DFT results

| Crystal | Case | Method | Intrinsic atomic orbital charge on Cr [e] | Intrinsic atomic orbital charge on the catecholate ligand [e] | Mean intrinsic atomic orbital charge per water ligand [e] | Intrinsic atomic orbital charge on the hydroxide ligand [e] | Intrinsic atomic orbital charge on the most positive H [e] | Spin population on Cr |
|---|---|---|---|---|---|---|---|---|
| neutral complex [Cr(C$_6$H$_4$O$_2$)(OH)(H$_2$O)$_3$] in water | octahedral, quartet, ligand bound by 2 phenolic O; ligand, in any protonation state: catecholate | ωB97M-V/SMD//B3LYP-D4 with no outer waters | 1.50 | -1.31 | 0.14 | -0.61 | 0.437 | 2.90 |